Within LDA, HgPb3Se4 (mercury lead selenide) [P-43m] (remark: doubtful: the cell and its end members may not have kept one structure) is found to have a ΔH_mix relative to HgSe (F-43m) and PbSe (F-43m) of 31.92 meV/atom.